Calculated properties

| formula | system | theory | remark | result |
|---|---|---|---|---|
| zero-bias MIM junction of FE Hf0.5Zr0.5O2(001) (Pca2_1) with Mo(110) on both sides | 8 cation planes thick, ordered alloy, bcc Mo strained to fit the film, abrupt single-domain model, polarization counted from cubic fluorite, with 1 O removed for each outermost cation at its top interface, polarized toward the top interface, planes counted from the interface that the polarization points away from | r2SCAN+rVV10 | not checked against measurements | electronic density of states D(EF) in cation layer 7 0.059 per eV per cation; electronic density of states D(EF) in cation layer 8 0.37 per eV per cation |
| TiN/o-Hf0.5Zr0.5O2/TiN stack in short circuit ((001)-oriented Pca2_1 film, Ti-terminated (111) electrodes) | 8 cation planes thick, ordered alloy, at -2% biaxial strain, rock-salt TiN strained to fit the film, abrupt single-domain model, polarization counted from cubic fluorite, planes counted from the interface that the polarization points away from | r2SCAN+rVV10 | not checked against measurements | electronic density of states D(EF) in cation layer 7 0.066 per eV per cation; electronic density of states D(EF) in cation layer 8 0.28 per eV per cation |
| a shorted capacitor of wurtzite Al0.67Sc0.33N (0001) between Al(111) electrodes | 12 cation planes thick, ordered alloy with zigzag chains of the rarer cation, fcc Al strained to fit the film, abrupt single-domain model, planes counted from the interface that the polarization points away from | r2SCAN+rVV10 | not checked against measurements; an electrode reconstructed | electronic density of states D(EF) in cation layer 7 5.4e-06 per eV per cation; electronic density of states D(EF) in cation layer 8 2.9e-05 per eV per cation; electronic density of states D(EF) in cation layer 9 0.00019 per eV per cation; electronic density of states D(EF) in cation layer 10 0.0012 per eV per cation; electronic density of states D(EF) in cation layer 11 0.0082 per eV per cation; electronic density of states D(EF) in cation layer 12 0.067 per eV per cation |